Simulation summary

| compound | space group | theory | remark | hole mass (harmonic mean over directions) [m_e] |
|---|---|---|---|---|
| MgZnSc4N4F4 | #216 | DFT-PBE | doubtful | 3.061 |
| 2H delafossite silver aluminium oxide | - | DFT-PBEsol | doubtful | 2.035 |
| Ag2AlGaTe4 | #82 | DFT (LDA) | - | 0.144 |
| Li2TeO4 | Cmcm | DFT-PBEsol | doubtful | 2.427 |